Computed values

[PBEsol on HSE06 geometries] amorphous HfO2/amorphous SiO2 heterostructure, interstitial H (charge +1; 4.6 Å into the amorphous HfO2 from the interface; nearest its centre are H at 0.0 Å, O at 1.0 Å and O at 2.1 Å) in a stack (remark: atoms' shifts narrowly missed their lab check; one small model of the interface): initial-state ΔBE(Hf 4f) due to the defect (single atom, lower ΔBE of 2 site types 2.8 Å from defect center) = 0.25 eV, defect-induced Hf 4f XPS binding energy shift in the initial-state approximation for the one atom of the higher-valued of 2 types located 2.8 Å from the center of the defect = 0.41 eV, defect-induced initial-state O 1s CLS of a single atom at 3.0 Å from the centre of the defect = 0.17 eV, defect-induced initial-state Hf 4f CLS of a single atom at 3.0 Å from the centre of the defect = 0.19 eV, defect-induced initial-state Hf 4f CLS of a single atom at 3.1 Å from the centre of the defect = 0.16 eV, defect-induced initial-state O 1s CLS of a single atom at 3.1 Å from the centre of the defect = 0.14 eV
[PBEsol on r2SCAN geometries] sandwich of non-crystalline HfO2 between TiN(001) slabs (oxygen content raised by 5.2 atoms per nm²), interstitial F (2.5 Å into the amorphous HfO2 from the electrode's outer plane; nearest its centre are F at 0.0 Å, Hf at 2.1 Å and Hf at 2.1 Å) in a stack (remark: atoms' shifts narrowly missed their lab check; one small model of the interface; the stack has a lower, rebuilt form; includes a wider rearrangement of the stack; atoms move off their sites): initial-state ΔBE(Hf 4f) due to the defect (single atom, lower ΔBE of 2 site types 2.1 Å from defect center) = -0.36 eV, defect-induced Hf 4f XPS binding energy shift in the initial-state approximation for the one atom of the higher-valued of 2 types located 2.1 Å from the center of the defect = 0.01 eV, defect-induced initial-state O 1s CLS of a single atom at 2.4 Å from the centre of the defect = -0.40 eV, defect-induced initial-state O 1s CLS of a single atom at 2.5 Å from the centre of the defect = -0.05 eV, defect-induced initial-state O 1s CLS of a single atom at 2.7 Å from the centre of the defect = -0.04 eV, defect-induced initial-state Ti 2p CLS of a single atom at 2.7 Å from the centre of the defect = -0.22 eV